First-principles data

r2SCAN ΔSCF on r2SCAN+rVV10 geometries gives an In atom (bonded to 3 I, and to O of the surface) of intact adsorbed InI3 on (101) face of alpha-cristobalite SiO$_2$ carrying 4.9 hydroxyls per square nanometre as single silanols (adsorbed at a surface density of 0.61 × 10¹⁴ per cm²) (remark: not checked against measurements) an In 3d5/2 core-level shift with respect to In bound to 3 I atoms in gaseous InI$_3$ of -1.05 eV, an In 3d5/2 CLS in the initial-state approximation, relative to In bonded to 3 I in an isolated InI$_3$ molecule of -0.56 eV and an In 3d5/2 final-state shift (screening part only) vs. In bonded to 3 I in InI$_3$(g) of -0.49 eV.